| Formula | Space group | Method | Result |
|---|---|---|---|
| SrYMg$_2$ | #123 | r2SCAN meta-GGA | occupation n_4d per Y atom 2.5; Y 4d-band center vs. E$_F$ (occupied states) -1.02 eV |
| manganese tungstate (MnWO4) | #15 | r2SCAN+U+rVV10 | occupation n_3d per Mn atom 5.1; DOS-weighted average of E − E$_{VBM}$ over occupied Mn 3d states -2.07 eV; occupation n_5d per W atom 3.0; DOS-weighted average of E − E$_{VBM}$ over occupied W 5d states -5.11 eV; occupation n_2p per O atom 4.9; DOS-weighted average of E − E$_{VBM}$ over occupied O 2p states -3.57 eV |
| LaRu$_2$Ga$_2$ | #139 | r2SCAN meta-GGA | occupation n_5d per La atom 2.0; La 5d-band center vs. E$_F$ (occupied states) -2.69 eV; occupation n_4f per La atom 0.2; La 4f-band center vs. E$_F$ (occupied states) -1.71 eV; occupation n_4d per Ru atom 7.4; Ru 4d-band center vs. E$_F$ (occupied states) -2.40 eV |
| PdAu$_3$In | #63 | r2SCAN meta-GGA | occupation n_4d per Pd atom 9.4; Pd 4d-band center vs. E$_F$ (occupied states) -2.70 eV; occupation n_5d per Au atom 9.7; Au 5d-band center vs. E$_F$ (occupied states) -4.54 eV; occupation n_5s per In atom 1.2; In 5s-band center vs. E$_F$ (occupied states) -6.24 eV |
| K$_6$PtAs$_2$ | #166 | r2SCAN+rVV10 | occupation n_4p per As atom 4.6; As 4p-band center vs. E$_F$ (occupied states) -1.69 eV |
| LaIr2GeAs | P4/nmm | r2SCAN meta-GGA | occupation n_4p per As atom 3.4; As 4p-band center vs. E$_F$ (occupied states) -4.69 eV |
| La2FePtO6 | P-1 | r2SCAN+U | occupation n_5d per La atom 1.1; DOS-weighted average of E − E$_{VBM}$ over occupied La 5d states -4.28 eV; occupation n_4f per La atom 0.2; DOS-weighted average of E − E$_{VBM}$ over occupied La 4f states -3.34 eV; occupation n_3d per Fe atom 6.1; DOS-weighted average of E − E$_{VBM}$ over occupied Fe 3d states -3.54 eV |
| Lu3CuO6 | P-1 | r2SCAN meta-GGA | occupation n_2p per O atom 4.9; DOS-weighted average of E − E$_{VBM}$ over occupied O 2p states -2.59 eV |
| NiCo2O4 | P4122 | r2SCAN+U | occupation n_3d per Ni atom 8.1; Ni 3d-band center vs. E$_F$ (occupied states) -3.48 eV; occupation n_3d per Co atom 7.1; Co 3d-band center vs. E$_F$ (occupied states) -2.90 eV; occupation n_2p per O atom 5.1; O 2p-band center vs. E$_F$ (occupied states) -4.15 eV |
| La$_2$CuSn$_3$ | #69 | r2SCAN meta-GGA | occupation n_5s per Sn atom 1.3; Sn 5s-band center vs. E$_F$ (occupied states) -7.94 eV; occupation n_5p per Sn atom 2.9; Sn 5p-band center vs. E$_F$ (occupied states) -2.70 eV |
| La7Rh4Ir | Cm | r2SCAN meta-GGA | occupation n_5d per La atom 2.1; La 5d-band center vs. E$_F$ (occupied states) -2.15 eV; occupation n_4f per La atom 0.2; La 4f-band center vs. E$_F$ (occupied states) -2.09 eV; occupation n_4d per Rh atom 8.4; Rh 4d-band center vs. E$_F$ (occupied states) -2.39 eV |
| MgPdAl$_2$ | #63 | r2SCAN meta-GGA | occupation n_4d per Pd atom 9.4; Pd 4d-band center vs. E$_F$ (occupied states) -4.22 eV; occupation n_3p per Al atom 2.5; Al 3p-band center vs. E$_F$ (occupied states) -3.28 eV |
| HgGaPaCl$_6$ | #163 | r2SCAN+rVV10 | occupation n_5f per Pa atom 1.6; DOS-weighted average of E − E$_{VBM}$ over occupied Pa 5f states -2.90 eV; occupation n_3p per Cl atom 5.2; DOS-weighted average of E − E$_{VBM}$ over occupied Cl 3p states -3.37 eV |
| AsP | #11 | r2SCAN+rVV10 | occupation n_4s per As atom 1.8; As 4s-band center vs. E$_F$ (occupied states) -11.13 eV; occupation n_4p per As atom 3.1; As 4p-band center vs. E$_F$ (occupied states) -4.33 eV; occupation n_3p per P atom 3.3; P 3p-band center vs. E$_F$ (occupied states) -4.65 eV |
| GaH$_2$(BH$_4$) | #15 | r2SCAN+rVV10 | occupation n_1s per H atom 1.0; DOS-weighted average of E − E$_{VBM}$ over occupied H 1s states -2.65 eV |
| C$_{14}$H$_{10}$CdN$_{12}$S$_2$ | #15 | r2SCAN+rVV10 | occupation n_4d per Cd atom 10; DOS-weighted average of E − E$_{VBM}$ over occupied Cd 4d states -6.79 eV; occupation n_2p per C atom 2.4; DOS-weighted average of E − E$_{VBM}$ over occupied C 2p states -5.24 eV; occupation n_2p per N atom 3.4; DOS-weighted average of E − E$_{VBM}$ over occupied N 2p states -4.11 eV |
| Y3Ir2Si4 | C2/m | r2SCAN meta-GGA | occupation n_4d per Y atom 2.0; Y 4d-band center vs. E$_F$ (occupied states) -2.67 eV; occupation n_5d per Ir atom 8.2; Ir 5d-band center vs. E$_F$ (occupied states) -3.02 eV; occupation n_3p per Si atom 3.0; Si 3p-band center vs. E$_F$ (occupied states) -3.46 eV |
| BaPa(PO$_4$)$_2$ | #15 | r2SCAN meta-GGA | occupation n_3p per P atom 1.0; DOS-weighted average of E − E$_{VBM}$ over occupied P 3p states -8.25 eV; occupation n_2p per O atom 4.9; DOS-weighted average of E − E$_{VBM}$ over occupied O 2p states -5.85 eV |
| La$_4$CoBiSb | #63 | r2SCAN+rVV10 | occupation n_5p per Sb atom 3.8; Sb 5p-band center vs. E$_F$ (occupied states) -2.52 eV |
| TaNb2VTe8 | R3m | r2SCAN+rVV10 | occupation n_5s per Te atom 1.8; Te 5s-band center vs. E$_F$ (occupied states) -11.18 eV; occupation n_5p per Te atom 4.2; Te 5p-band center vs. E$_F$ (occupied states) -2.81 eV |
| Ti$_4$Cr$_2$C$_3$P$_3$ | #15 | r2SCAN meta-GGA | occupation n_3p per P atom 3.7; P 3p-band center vs. E$_F$ (occupied states) -3.81 eV |
| AgCu(NH3)4(SCN)3 | C2/m | r2SCAN+rVV10 | occupation n_2p per N atom 4.1; DOS-weighted average of E − E$_{VBM}$ over occupied N 2p states -5.22 eV; occupation n_1s per H atom 0.5; DOS-weighted average of E − E$_{VBM}$ over occupied H 1s states -7.48 eV; occupation n_3p per S atom 4.3; DOS-weighted average of E − E$_{VBM}$ over occupied S 3p states -2.90 eV |
| C8H9N3S | P21 | r2SCAN+rVV10 | occupation n_2p per C atom 2.7; DOS-weighted average of E − E$_{VBM}$ over occupied C 2p states -4.99 eV; occupation n_1s per H atom 0.6; DOS-weighted average of E − E$_{VBM}$ over occupied H 1s states -5.99 eV; occupation n_2p per N atom 3.7; DOS-weighted average of E − E$_{VBM}$ over occupied N 2p states -5.11 eV |
| CoPa$_2$ZrS$_5$ | #36 | r2SCAN meta-GGA | occupation n_3d per Co atom 7.9; Co 3d-band center vs. E$_F$ (occupied states) -1.93 eV; occupation n_6d per Pa atom 2.6; occupation n_5f per Pa atom 1.9; Pa 5f-band center vs. E$_F$ (occupied states) -1.58 eV; occupation n_4d per Zr atom 3.0 |